Computed values

Calculations on an O atom (bonded to 2 In and 1 Zn; 3.26 Å from the defect) at an O vacancy (charge 0; the missing O was bonded to 3 In; nearest metals In at 1.9 Å, In at 2.1 Å, In at 2.4 Å, Ga at 3.3 Å and Ga at 3.6 Å) in amorphous InGaZnO4 of low density (4.75 g/cm³) with r2SCAN (remark: such values missed their lab check; a learned potential made the glass) yield a ¹⁷O quadrupolar coupling constant C_Q of 5.71 MHz and an electric-field-gradient (EFG) asymmetry η of 0.53.

Calculations on an O atom (bonded to 2 In and 1 Ga; to 1 In and 2 Ga without the defect; 3.71 Å from the defect) at an O vacancy (charge 0; the missing O was bonded to 1 In and 2 Ga; nearest metals In at 1.7 Å, Ga at 1.8 Å, Ga at 2.5 Å, Ga at 3.3 Å and In at 3.4 Å) in a-In-Ga-O (cation ratio In:Ga = 2:1) with r2SCAN (remark: such values missed their lab check; a learned potential made the glass; includes a lasting rearrangement of the glass) yield a ¹⁷O quadrupolar coupling constant C_Q of 6.49 MHz and an electric-field-gradient (EFG) asymmetry η of 0.58.